Computed values

Mg$_3$LuTi$_2$N$_3$O$_3$ (C2/m) was studied in GGA-PBEsol, where its formation energy from the elements equals -2.13 eV atom⁻¹.

Within PET-MAD-S 1.6 (machine-learned potential), CaC$_2$-III (C2/m) is found to have a formation energy from the elements of -0.21 eV atom⁻¹. Experimentally, CaC2 (C11, I4/mmm) has a formation enthalpy of -59.8 kJ/mol, or -0.207 eV/atom (298 K).

Ti2S2SeTe (Cm) (at 1 GPa) was studied in LDA, where its density of states within about 0.2 eV of the Fermi energy equals 0.327 states/eV per atom.

Pt$_2$CoPdNi$_4$Si$_4$ (Amm2) was studied in optB86b-vdW, where its calculated E$_g$ equals 0.00 eV.

intermetallic Sc$_2$RuIr (Fm$\bar{3}$m) was studied in MACE-MPA-0 (machine-learned potential), where its bulk modulus B$_0$ equals 163 GPa.

intermetallic Ni$_2$Pd$_5$ (C2/m) was studied in EAM (force field) (remark: without LO-TO splitting), where its highest phonon wavenumber at q = 0 (without LO–TO splitting) equals 220 cm-1.

intermetallic Pt$_2$In$_3$ (P$\bar{3}$m1) (-3% strain along [11$\bar{2}$0], no Poisson relaxation) was studied in SOGGA, where its density of states within about 0.2 eV of the Fermi energy equals 0.239 states/eV per atom.

Within HSE06, intermetallic Au$_2$Sn (Fm$\bar{3}$m) is found to have a formation energy from the elements of 0.03 eV atom⁻¹.

intermetallic TiCoPtZn (F$\bar{4}$3m) was studied in GGA-PBEsol (remark: not the ground state), where its θ$_D$ from the mean sound velocity equals 317.4 K.

Within HSE06, Ag$_2$Bi$_2$ZrO$_4$Se$_2$ (I4/mmm) ((001) in-plane biaxial strain of +0.75%) is found to have a calculated E$_g$ of 1.32 eV.

Within GGA-PBEsol, MgMn$_3$SSe$_3$ (P3m1) (remark: without LO-TO splitting) is found to have a highest phonon wavenumber at q = 0 (without LO–TO splitting) of 302 cm-1.

YTiTa2O8 (P2) was studied in SevenNet-0 (machine-learned potential), where its bulk modulus B$_0$ equals 154 GPa.

NaSc2SbO6 (R3) (cell parameters taken from NaSc2BiO6) was studied in r²SCAN, where its electron effective mass m* equals 0.66 m₀.

Within AM05, HfTi2PdNi3P4 (Pm) (+2% biaxial strain in the (001) plane, other dimensions held) is found to have a calculated E$_g$ of 0.00 eV.

intermetallic Y$_3$Tl (Pm$\bar{3}$m) was studied in r²SCAN, where its cell parameter a equals 4.857 Å, its density equals 6.826 g/cm³, its mean distance to the closest neighbouring atom equals 3.435 Å, its min. Y–1NN distance equals 3.435 Å and its distance from Y to its farthest first-shell neighbor equals 3.435 Å.

intermetallic ScMn$_2$Al$_5$ (I4/mmm) was studied in r²SCAN, where its density of states within about 0.4 eV of the Fermi energy equals 0.388 states/eV per atom and its maximum local spin moment equals 3.110 μ_B.